Computed values

With transition-state theory on r2SCAN+rVV10, we obtain for tetrakis(tert-butoxo)hafnium adsorbed on (111) face of TiN with a complete NH adlayer in the bulk-continuation nitrogen sites (supercell area of 1.47 nm²) (remark: not checked against measurements) an Arrhenius parameter Ea of molecular desorption at 250 °C of 0.96 eV, a log10(A_des / s⁻¹) for molecular desorption at 250 °C of 19.9, a log10 k_des (k_des in s⁻¹) for desorption of the intact molecule at 150 °C of 8.4, a log10 k_des (k_des in s⁻¹) for desorption of the intact molecule at 250 °C of 10.6, a log10 k_des (k_des in s⁻¹) for desorption of the intact molecule at 350 °C of 12.1 and a log10 k_des (k_des in s⁻¹) for desorption of the intact molecule at 450 °C of 13.1.
With transition-state theory on HSE06-D3(BJ)//r2SCAN+rVV10, we obtain for the reaction O-[C3H9Si]* + Ru(EtCp)(NC4H4) → O-Ru(NC4H4)* + [C3H9Si]EtCp (Ru(EtCp)(NC4H4) = (ethylcyclopentadienyl)(pyrrolyl)ruthenium) at a full inhibitor layer of (dimethylamino)trimethylsilane (bound by SiMe3(NMe2) + H* → SiC3H9* + C2H7N; 2.8 per nm²), less one molecule per cell, on amorphous SiO2 with 4.1 OH per nm² (1.45 nm² cell, gas at 10 Pa) (remark: not checked against measurements; a higher saddle may lie on the way; from a constrained structure, not a true saddle; one patch of a glass that a learned potential made; the slab has a lower form; with estimated vibrations) a log10 of net reaction events per site per second at 150 °C, disregarding competing reactions of -43.1, a log10 of net reaction events per site per second at 250 °C, disregarding competing reactions of -35.3 and a log10 of net reaction events per site per second at 350 °C, disregarding competing reactions of -30.0.
Calculations on H2O adsorbed on a full inhibitor layer of 1-octanethiol (bound by OctSH + OH* → C8H17S* + H2O; 4.2 per nm²) on amorphous HfO2 film surface with an areal OH density of 6.7/nm² (supercell area of 1.19 nm²) with optB88-vdW//r2SCAN+rVV10 (remark: r2SCAN+rVV10 missed its lab check on layers' densities and losses; one patch of a glass that a learned potential made) yield an E_ads of the molecule (negative = bound) of -1.06 eV.
Calculations on tricarbonyl(cycloheptatriene)molybdenum adsorbed on a full inhibitor layer of butanal (bound by butanal → C4H7O* + ½ H2; 4.0 per nm²) on clean (110) surface of tungsten (supercell area of 1.48 nm²) with transition-state theory on optB88-vdW//r2SCAN+rVV10 (remark: not checked against measurements; with estimated vibrations) yield a log10 k_des (k_des in s⁻¹) for desorption of the intact molecule at 150 °C of 10.8, a log10 k_des (k_des in s⁻¹) for desorption of the intact molecule at 250 °C of 12.2 and a log10 k_des (k_des in s⁻¹) for desorption of the intact molecule at 350 °C of 13.1.